Calculated properties

At the PBEsol level, ScAlN2 in R3m (at 1.5 GPa) shows a lattice constant a of 3.240 Å, a lattice constant c of 16.16 Å, a density of 3.389 g/cm³, a mean distance to the nearest neighbour of 1.942 Å and a mean distance from the Sc site to its 4 nearest neighbours of 2.052 Å.
At the GFN1-xTB (tight binding) level, monoclinic ordered Hf0.25Ti0.75O2 in P2 (ε_biax = +3% in the (001) plane) shows a hole mass (harmonic mean over directions) of 1.208 m_e, an energy relative to the unstrained cell of 9.756 meV/atom and a mean in-plane stress, positive in tension of 5.066 GPa.
At the PET-OMat-S+D3(BJ) (machine-learned potential) level, orthorhombic SbB5N6 in Amm2 shows a formation energy of -0.55 eV/atom.
According to PET-OMat-S (machine-learned potential), indium mononitride (InN) (ε_biax = +0.8% in the (0001) plane) has an energy relative to the unstrained cell of 1.392 meV/atom and a mean in-plane stress, positive in tension of 1.721 GPa.